zinc blende gallium monophosphide, interstitial Sn diffusion, net charge 0 / RPA+ on HSE06's orbitals / activation energy for 3D migration: 1.06 eV
marcasite-type RuP2 in Pnnm, self-trapped hole / r²SCAN (remark: no self-trapped carrier was found) / self-trapping energy: 0.00 eV
Ba₃Hf₂O₇ in I4/mmm, tetragonal, K_Ba defect, crystallographic site 4e, x/a = 0, y/b = 0, z/c = 0.19 / r2SCAN with HSE06 band edges / trap level E_t − E_v (-/0): 0.79 eV / trap depth E_c − E_t (-/0): 4.40 eV
ordered Ga₀.₁₂₅Al₀.₈₇₅N in Cm, monoclinic, Nᵢ defect / r2SCAN with HSE06 band edges / trap level E_t − E_v (-/0): 2.74 eV / trap depth E_c − E_t (-/0): 2.49 eV / trap level E_t − E_v (3-/-): 5.08 eV / trap depth E_c − E_t (3-/-): 0.15 eV
K3(CO3)F in R-3c, (0001) surface, ending in half a plane of F over K3CO3 / r²SCAN / filled surface-state level above E_v: 0.11 eV / offset of the empty surface band minimum below the bulk CBM: 0.76 eV / tensile surface stress τ averaged over in-plane directions: 0.1 N/m
Sr5In2P6 in Pbam, (110) surface, ending in half a plane of Sr over In, from the bulk band edges / r2SCAN+rVV10 / IP: 3.1 eV
AgMg₂InS₄ (001) surface in I4̄2m, tetragonal, terminated by a half layer of AgIn, with 2 S beneath / r²SCAN / average surface energy: 0.84 J m⁻² / filled surface-state level above E_v: 0.66 eV / offset of the empty surface band minimum below the bulk CBM: 0.34 eV / mean direction-averaged surface stress (tensile positive): 0.0 N/m
erbium pyrogermanate (Er₂Ge₂O₇), V_O defect, Wyckoff 8b, (x, y, z) = (0.03, 0.08, 0.87) / DD-RSH-CAM (remark: further charges may be stable; 4f levels left out) / trap level E_t − E_v (0/2+): 4.29 eV / trap depth E_c − E_t (0/2+): 3.26 eV
SrRhTeO6 in P312, (0001) surface, ending in half a plane of Sr over 3 O, from the bulk band edges / r²SCAN / CBM depth below vacuum: 3.1 eV
marcasite-type ruthenium diantimonide (001) surface, terminated by a half layer of RuSb₂, with RuSb₂ beneath / r²SCAN / work function φ: 4.5 eV
Ba3P2Se8 in P21/c, K on Ba's site, site 4e at 0.42 0.52 0.33 / r2SCAN+rVV10 with HSE06 band edges (remark: further charges may be stable) / emission FWHM at 300 K for electron capture in charge state 0: 0.37 eV
NdNi₂Al₃ in P6/mmm, hexagonal, Al–Ni exchange defect, charge: 0 / r²SCAN / energy required to interchange two atoms on nearby lattice sites: 0.86 eV
Ga₂TeSe₂ in I4₁md, tetragonal, Hᵢ defect / DD-RSH-CAM / trap level E_t − E_v (-/+): 1.83 eV / trap depth E_c − E_t (-/+): 1.12 eV
GdCu₄In (111) surface in F4̄3m, cubic, In-terminated, with Cu beneath / r²SCAN / work function φ: 4.6 eV
C24H20N2O10Pb2 in P-1 / r2SCAN+rVV10 / ΔH_f: -0.4 eV/atom
Ba₂Ti₆O₁₃ (100) surface in C2/m, monoclinic, terminated by a half layer of O, with Ba beneath, from the bulk band edges / HSE06 / IP: 3.3 eV
K₃Cd₂SbO₆ in C2/m, monoclinic, Ba_K defect, Wyckoff position 4g (0, 0.32, 0) / HSE06 / trap level E_t − E_v (0/+): 3.28 eV / trap depth E_c − E_t (0/+): 0.05 eV
C₂₀H₂₂CdN₈O₆ (012) surface in P1̄, triclinic, terminated by H (out of CH), with H (out of CNH), C (out of C₂N), H (out of CH), H, N (out of O₂NH), H, C (out of CH), C, H (out of CH), H, O₂H (out of O₂NH), H, C (out of CH), CN (out of C₂N), CN (out of CNH), CO, C, NH, C (out of CH) and CdC₂H₂ beneath, from the bulk band edges / r2SCAN+rVV10 / CBM depth below vacuum: 2.9 eV
GaZr₂(PO₄)₃ (011̄2) surface in R3̄c, rhombohedral, terminated by a half layer of GaO₂, with PO₂ beneath / r²SCAN / surface energy σ: 0.7 J m⁻²
skutterudite cobalt triphosphide, O_P defect, at the allowed chemical potentials that minimize its formation energy / r2SCAN with HSE06 band edges / formation energy in the 0 charge state with the Fermi level at the valence band maximum: 2.09 eV / formation energy in the -1 charge state with the Fermi level at the valence band maximum: 2.10 eV
Ba₂CaAl₂As₄ in C2/m, monoclinic, V_Ba defect, at the allowed chemical potentials that minimize its formation energy / r2SCAN+rVV10 with HSE06 band edges / formation energy for E_F in the middle of the band gap: 1.17 eV
RbMg₄Mn₆O₁₅ (110) surface in Im3̄m, cubic, terminated by RbMg₂O₂ (out of RbMg₂O₃), with 2 Mn beneath and, on the other side, terminated by O (out of RbMg₂O₃), with 2 Mn beneath / r²SCAN / average surface energy: 1.47 J m⁻² / mean direction-averaged surface stress (tensile positive): 0.3 N/m
SrZr(PO4)2 in P-1, Mn on Zr's site / r2SCAN with HSE06 band edges (remark: further charges may be stable) / ZPL of the conduction-band-to-defect transition (initial charge state 0): 3.47 eV / relaxation energy for electron capture in charge state 0: 1.54 eV / mean phonon energy ħω for electron capture at q = 0: 87 meV / S (Huang–Rhys, lower bound) for e⁻ capture at q = 0: 17.8 / classical activation energy for non-radiative electron capture by a centre of charge 0: 0.61 eV / luminescence band maximum for radiative capture of an electron by the defect with charge 0: 1.93 eV
CdSiAsP in I2₁2₁2₁, orthorhombic, V_P⁰ defect, at the P-rich extreme / r²SCAN / E_f: 2.9 eV
m-zirconium(IV) oxide, nearest-neighbor V_O–Ta_Zr pair / PBE0 / metastable trap level E_t − E_v (2-/-): 5.57 eV / metastable trap level E_t − E_v (3-/2-): 5.57 eV
Ti₂Rh₂SbAs in Pm, monoclinic, V_Rh defect, Wyckoff position 1a (0.24, 0, 1.0) / HSE06 / trap level E_t − E_v (3-/2-): 1.22 eV / trap depth E_c − E_t (3-/2-): 0.28 eV
Pb2Ti3O8 in C2/m, O migration by the vacancy mechanism, charge: -2, path: the easiest / HSE06 on a learned potential's paths / E_m: 0.70 eV
periclase (magnesium monoxide), nearest-neighbor Sc_Mg–F_O pair / r²SCAN / lowest total energy found for defects 3.64 Å apart minus that of the nearest pair in the +2 charge state: -0.35 eV / lowest total energy found for defects 4.7 Å apart minus that of the nearest pair in the +2 charge state: -0.39 eV
rutile tin(IV) oxide, nearest-neighbor V_O–Ta_Sn pair / HSE06 / metastable trap level E_t − E_v (2+/3+): 2.26 eV / metastable trap depth E_c − E_t (2+/3+): 0.58 eV / metastable trap level E_t − E_v (+/2+): 2.25 eV / metastable trap depth E_c − E_t (+/2+): 0.59 eV
θ-aluminum(III) oxide in C2/m, monoclinic, nearest-neighbor Mg_Al–Ga_Al pair / PBE0 / trap level E_t − E_v (0/+): 0.56 eV / trap level E_t − E_v (-/0): 0.96 eV
KNaLaNbO5 in P4/nmm, F on O's site, site 8j at 0.02 0.02 0.68 / DD-RSH-CAM (remark: further charges may be stable) / trap level E_t − E_v (0/+): 5.57 eV / trap depth E_c − E_t (0/+): 1.19 eV / trap level E_t − E_v (-/0): 6.51 eV / trap depth E_c − E_t (-/0): 0.25 eV
Si2N2O in Cmc21, F on O's site next to P on Si's site / HSE06 (remark: some electrons of F_O–P_Si(-4) may be the host's own; F_O–P_Si(-4) may not be converged; some electrons of P_Si(-3) may be the host's own) / binding energy E_b (E_F at the CBM, isolated defects minus complex): 1.11 eV